Task: estimate the r²SCAN with spin-orbit coupling result for Cu2MgSnTe4 (space group I-42m).
Answer: overall single-axis fraction of the VBM spin texture (r2SCAN) 50 %, CBM spin splitting (r2SCAN) 0.000 meV, coefficient of the k-linear term in the conduction-band-edge spin splitting calculated with r2SCAN 0.30 eV Å, Rashba contribution to the spin texture at the conduction band edge (r2SCAN) 0.00 %, single-axis share of the spin texture at the conduction band minimum in r²SCAN 50 % and r²SCAN-calculated overall uniaxial share of spin polarisation at the conduction band edge 50 %

Q: What does r²SCAN with spin-orbit coupling give for ordered Mg0.25Cd0.5Zn0.25Se (space group I-4, tetragonal)?
A: The overall single-axis fraction of the VBM spin texture (r2SCAN) is 50 %, the CBM spin splitting (r2SCAN) is 0.000 meV, the coefficient of the k-linear term in the conduction-band-edge spin splitting calculated with r2SCAN is 0.01 eV Å, the Rashba contribution to the spin texture at the conduction band edge (r2SCAN) is 0.00 % and the valley splitting at the valence band maximum (r2SCAN) is 0.000 meV.